Calculated properties

- Ta2C (Pnnm, No. 58): r²SCAN average QTAIM charge of Ta 1.04 e, average QTAIM charge of C -2.09 e
- Zn2IrRuCo2Ta2 (P-4m2, No. 115): r²SCAN average QTAIM charge of Ta 1.35 e, average QTAIM charge of Co -0.28 e, average QTAIM charge of Ru -1.07 e, average QTAIM charge of Ir -1.55 e, average QTAIM charge of Zn 0.25 e